First-principles data

optB88-vdW//rev-vdW-DF2 gives the reaction (CH3)2NNH2* → N(CH3)2* + NH2* on Ru(0001) precovered with 2.9 CH2CHCH2 per nm² (1.02 nm² cell) (remark: the same calculation in rev-vdW-DF2 missed its lab check on clean surfaces' barriers; any barrier to entering the layer is left out) an ETS − E(gas-phase reactant) of -0.74 eV.
rev-vdW-DF2 gives the bond-breaking step HCOOH* → HCOO* + hydrogen adatom on molybdenum (110) with a preadsorbed (CH3)3CN density of 2.9 nm⁻² (supercell area of 1.75 nm²) (remark: this method missed its lab check on clean surfaces' barriers; any barrier to entering the layer is left out) an ETS − E(gas-phase reactant) of -0.88 eV.
rev-vdW-DF2 gives the bond-breaking step RhF6* → RhF5* + fluorine adatom on rhodium (111) with a preadsorbed C2H5 density of 5.0 nm⁻² (supercell area of 1.01 nm²) (remark: this method missed its lab check on clean surfaces' barriers; any barrier to entering the layer is left out) an ETS − E(gas-phase reactant) of -3.56 eV.
optB88-vdW//rev-vdW-DF2 gives the reaction SiH3Cl* → SiH2Cl* + H* on Si-terminated TaSi2(10-12) precovered with 15.7 F per nm² (1.53 nm² cell) (remark: the same calculation in rev-vdW-DF2 missed its lab check on clean surfaces' barriers; the layer has a lower arrangement that the search missed; the surface itself rearranges; counts from the reactant's rearranged layer; the top may be too high, as its layer is in a higher form than the reactant's; the search may have missed a lower arrangement of the layer; may include a further rebuilding of the surface; the saddle is mainly another motion than the bond's breaking) an ETS − E(gas-phase reactant) of 0.94 eV.
optB88-vdW//rev-vdW-DF2 gives the reaction IrCp(CO)2* → Ir(cyclo[CCHCHCHCH])(CO)2* + H* on Ir(211) precovered with 7.7 O per nm² (1.82 nm² cell) (remark: the same calculation in rev-vdW-DF2 missed its lab check on clean surfaces' barriers; further bonds break past the saddle) an ETS − E(gas-phase reactant) of -1.31 eV and a ΔEa,app (covered − clean), with gas-phase reference states of 2.72 eV.
optB88-vdW//rev-vdW-DF2 gives AlH(CH3)2* ⟶ AlH(CH3)* + CH3* on Al/Ni-terminated NiAl(110) with a Cp areal density of 3.7 per nm² (supercell area of 1.64 nm²) (remark: the same calculation in rev-vdW-DF2 missed its lab check on clean surfaces' barriers; the barrier may be far too high, as the path may not begin at the reactant's lowest pose; any barrier to entering the layer is left out) an ETS − E(gas-phase reactant) of -0.65 eV.